Computed values

Within MACE-MPA-0 (machine-learned potential), Ca3Hf3Al2C2 (P-4m2) (-0.5% uniaxial strain along [110]) is found to have an elastic strain energy of 0.251 meV/atom and a longitudinal stress in uniaxial tension (+) or compression (−) of -0.793 GPa. A nanosheet of CdMgCl4 (ε_biax = +3.2% in plane) was studied in RPBE, where its elastic strain energy equals 10.16 meV/atom and its mean normal membrane stress (tension positive) equals 1.103 N/m. Within BLYP, wurtzite AlP (P6_3mc, no. 186) (ε_[1-100] = -2%, uniaxial) is found to have an elastic strain energy of 3.410 meV/atom and a longitudinal stress in uniaxial tension (+) or compression (−) of -2.476 GPa. Within r²SCAN+rVV10, Ge2SSe (Pm, no. 6) (+1% equibiaxial strain in (001)) is found to have an elastic strain energy of 1.385 meV/atom and a mean in-plane stress σ∥ (positive = tensile) of 0.945 GPa. Mg2ZrTiS6 (R3, no. 146) (uniaxial [11-20] strain of -3%, laterally clamped) was studied in DFT-PBE, where its elastic strain energy equals 7.145 meV/atom and its longitudinal stress in uniaxial tension (+) or compression (−) equals -3.815 GPa. Ga4PBi2Sb (I-42m) (+3% uniaxial strain along [001]) was studied in PET-MAD-S 1.6 (machine-learned potential), where its elastic strain energy equals 4.255 meV/atom and its longitudinal stress in uniaxial tension (+) or compression (−) equals 1.630 GPa. Within AM05, CuAu-type InGaAs2 (ε_[110] = +1.5%, uniaxial) is found to have an elastic strain energy of 0.978 meV/atom and a longitudinal stress in uniaxial tension (+) or compression (−) of 0.894 GPa. Within DFT-PBE, baddeleyite (ZrO2) (ε_[010] = +1%, uniaxial) (remark: doubtful: it includes the strain energy of another functional's geometry) is found to have an elastic strain energy of 0.097 meV/atom. MnCoNi (P3m1, no. 156) (+3% equibiaxial strain in (0001)) was studied in MEAM (force field), where its elastic strain energy equals 17.61 meV/atom and its mean in-plane stress σ∥ (positive = tensile) equals 7.787 GPa. Within DFT (LDA), InGaN2 (P-4m2, no. 115) (uniaxial [001] strain of +4.5%, laterally clamped) is found to have an elastic strain energy of 18.46 meV/atom and a longitudinal stress in uniaxial tension (+) or compression (−) of 9.902 GPa. Within DFT (r2SCAN), Zn2SnGeO6 (C2/m) (+2% uniaxial strain along [001], other dimensions held) is found to have an elastic strain energy of 3.356 meV/atom and a longitudinal stress in uniaxial tension (+) or compression (−) of 5.053 GPa. Within SevenNet-0 (machine-learned potential), Nb2TiWO8 (Cm, no. 8) (uniaxial [001] strain of +1.5%, laterally clamped) is found to have an elastic strain energy of 1.488 meV/atom and a longitudinal stress in uniaxial tension (+) or compression (−) of 2.198 GPa.